DFT results

Calculations on MgInRhO4 (P4122) with DFT-HSE06 yield a calculated least direct gap of 2.88 eV and a calculated band gap with spin-orbit coupling of 2.62 eV.

Calculations on monoclinic HgPbBr4 (C2/m, monoclinic) with DFT-HSE06 yield a calculated least direct gap of 3.10 eV, a calculated band gap with spin-orbit coupling of 2.47 eV and a calculated least direct gap with spin-orbit coupling of 3.04 eV.

Calculations on triclinic PbVO2H2F3 (P-1, triclinic) with DFT-HSE06 yield a calculated least direct gap of 3.49 eV and a calculated band gap with spin-orbit coupling of 3.41 eV.

With DFT-HSE06, we obtain for orthorhombic Rb2TeSe2 (Cmc21, orthorhombic) a calculated least direct gap of 1.54 eV, a calculated band gap with spin-orbit coupling of 1.42 eV and a calculated least direct gap with spin-orbit coupling of 1.49 eV.

With DFT-r2SCAN, we obtain for triclinic BeK4O3 (P-1, triclinic) a calculated least direct gap of 2.60 eV.

With DFT-HSE06, we obtain for orthorhombic C14H8O3 (P21212, orthorhombic) a calculated least direct gap of 3.99 eV and a calculated band gap with spin-orbit coupling of 3.87 eV.

Calculations on rhombohedral C9H27Si3Sn (R32, rhombohedral) with DFT-HSE06 yield a calculated least direct gap of 4.76 eV, a calculated band gap with spin-orbit coupling of 4.59 eV and a calculated least direct gap with spin-orbit coupling of 4.69 eV.

With DFT-HSE06, we obtain for Li14Mn2Se9 (P-3) a calculated least direct gap of 3.64 eV.

With DFT-HSE06, we obtain for BaMnRuO6 (P312) a calculated least direct gap of 1.36 eV.

With DFT-r2SCAN, we obtain for NaSrBeF5 (C2/c) a calculated least direct gap of 7.19 eV.

With DFT-HSE06, we obtain for Ag2NiInF7 (Imma) a calculated least direct gap of 3.29 eV.

Calculations on Na3Ba3AsP2 (P-62m) with DFT-HSE06 yield a calculated least direct gap of 1.54 eV and a calculated band gap with spin-orbit coupling of 1.54 eV.

With DFT-HSE06, we obtain for trigonal GdSmO2S (P3m1, trigonal) (remark: 4f levels left out) a calculated least direct gap of 4.21 eV.

With DFT-HSE06, we obtain for rhombohedral ZnTiS3O12 (R3c, rhombohedral) a calculated least direct gap of 4.13 eV and a calculated band gap with spin-orbit coupling of 4.10 eV.

Calculations on rhombohedral TcFrF6 (R-3m, rhombohedral) with DFT-HSE06 yield a calculated least direct gap of 1.99 eV.

With DFT-HSE06, we obtain for monoclinic CuAgKBr5 (C2/c, monoclinic) a calculated least direct gap of 0.78 eV.

With DFT-HSE06, we obtain for InPuSn2Cl8 (P-1) a calculated least direct gap of 2.86 eV.

Calculations on monoclinic Al2SrH8 (C2/m, monoclinic) with DFT-HSE06 yield a calculated least direct gap of 5.18 eV and a calculated band gap with spin-orbit coupling of 4.63 eV.

With DFT-HSE06, we obtain for orthorhombic MnCa3O4 (Cmmm, orthorhombic) a calculated least direct gap of 4.69 eV.

With DFT-r2SCAN, we obtain for Ga2GeS (I-42d) a calculated least direct gap of 1.18 eV.

Calculations on monoclinic PuLaTl2S4 (P2/m, monoclinic) with DFT-HSE06 yield a calculated least direct gap of 2.57 eV.

With DFT-HSE06, we obtain for tetragonal C12H12Ag2CoN8 (P-421c, tetragonal) a calculated least direct gap of 4.45 eV.

Calculations on orthorhombic SnBaF4 (Amm2, orthorhombic) with DFT-HSE06 yield a calculated least direct gap of 5.45 eV, a calculated band gap with spin-orbit coupling of 4.25 eV and a calculated least direct gap with spin-orbit coupling of 5.43 eV.

Calculations on monoclinic ScRb3S3 (C2/m, monoclinic) with DFT-HSE06 yield a calculated least direct gap of 3.66 eV and a calculated band gap with spin-orbit coupling of 3.61 eV.